First-principles data

Mo(C$_6$H$_6$)(ads) on Mo(321)
functional: rev-vdW-DF2
shortest Mo_ads–Mo_surf distance: 2.41 Å
shortest C–Mo bond length between adsorbate and surface: 2.19 Å
Mo–C bond length in the adsorbate: 2.64 Å
longest intra-adsorbate C-C bond length: 1.48 Å